Computed values

1. NaLiCoCl4 (C2): r2SCAN+U+rVV10 conduction-band density-of-states effective mass 14 m_e, Nc at 300 K 1.3e+21 cm⁻³, ΔE to next CB (same spin) 0.08 eV, separation between the spin-up and spin-down conduction band minima 1.73 eV, effective mass (holes) 3.5 m_e, hole DOS mass mdh 2.6 m_e
2. O4Sn3Sr (#190): r2SCAN meta-GGA conduction-band density-of-states effective mass 1.2 m_e, Nc at 300 K 3.2e+19 cm⁻³, energy separation to the next conduction band 0.08 eV, effective mass (holes) 1.3 m_e, hole DOS mass mdh 2.4 m_e, effective valence band density of states (300 K) 9.6e+19 cm⁻³
3. H2S (Pbcm): r2SCAN+rVV10 conduction-band density-of-states effective mass 1.2 m_e, Nc at 300 K 3.1e+19 cm⁻³, energy separation to the next conduction band 0.10 eV, effective mass (holes) 2.7 m_e, hole DOS mass mdh 4.7 m_e, effective valence band density of states (300 K) 2.6e+20 cm⁻³
4. K3NaPu2O6 (C2/c): r2SCAN meta-GGA conduction-band density-of-states effective mass 10 m_e, Nc at 300 K 8.4e+20 cm⁻³, ΔE to next CB (same spin) 0.00 eV, separation between the spin-up and spin-down conduction band minima 1.21 eV, effective mass (holes) 4.3 m_e, hole DOS mass mdh 5.8 m_e
5. Na4ZnP6O18·6H2O (#2): r2SCAN meta-GGA conduction-band density-of-states effective mass 0.53 m_e, Nc at 300 K 9.7e+18 cm⁻³, energy separation to the next conduction band 2.02 eV, effective mass (holes) 33 m_e, hole DOS mass mdh 13 m_e, effective valence band density of states (300 K) 1.2e+21 cm⁻³
6. kyanite (Al2O5Si): r2SCAN meta-GGA conduction-band density-of-states effective mass 0.42 m_e, Nc at 300 K 6.8e+18 cm⁻³, energy separation to the next conduction band 1.72 eV, effective mass (holes) 2.7 m_e, hole DOS mass mdh 4.6 m_e, effective valence band density of states (300 K) 2.5e+20 cm⁻³
7. ordered SnTe0.75S0.25 (#31): r2SCAN+rVV10 conduction-band density-of-states effective mass 0.67 m_e, Nc at 300 K 1.4e+19 cm⁻³, energy separation to the next conduction band 0.00 eV, effective mass (holes) 0.29 m_e, hole DOS mass mdh 0.71 m_e, effective valence band density of states (300 K) 1.5e+19 cm⁻³
8. Cl8HgReTl2 (#2): r2SCAN+rVV10 conduction-band density-of-states effective mass 7.5 m_e, Nc at 300 K 5.1e+20 cm⁻³, ΔE to next CB (same spin) 0.01 eV, effective mass (holes) 3.7 m_e, hole DOS mass mdh 6.1 m_e, effective valence band density of states (300 K) 3.8e+20 cm⁻³
9. CaEu2V2O8 (R-3m): r2SCAN meta-GGA conduction-band density-of-states effective mass 2.9 m_e, Nc at 300 K 1.2e+20 cm⁻³, ΔE to next CB (same spin) 0.23 eV, separation between the spin-up and spin-down conduction band minima 0.28 eV, hole DOS mass mdh 38 m_e, effective valence band density of states (300 K) 5.9e+21 cm⁻³
10. C6H8Cl2CuN2 (#12): r2SCAN+rVV10 conduction-band density-of-states effective mass 14 m_e, Nc at 300 K 1.3e+21 cm⁻³, ΔE to next CB (same spin) 0.00 eV, effective mass (holes) 15 m_e, hole DOS mass mdh 15 m_e, effective valence band density of states (300 K) 1.4e+21 cm⁻³
11. Na2O7P2Zn (#136): r2SCAN meta-GGA conduction-band density-of-states effective mass 0.50 m_e, Nc at 300 K 8.8e+18 cm⁻³, energy separation to the next conduction band 0.98 eV, effective mass (holes) 2.9 m_e, hole DOS mass mdh 3.1 m_e, effective valence band density of states (300 K) 1.4e+20 cm⁻³
12. SrSiP2 (C2/c): r2SCAN meta-GGA conduction-band density-of-states effective mass 0.43 m_e, Nc at 300 K 7.1e+18 cm⁻³, energy separation to the next conduction band 0.34 eV, effective mass (holes) 2.8 m_e, hole DOS mass mdh 5.7 m_e, effective valence band density of states (300 K) 3.4e+20 cm⁻³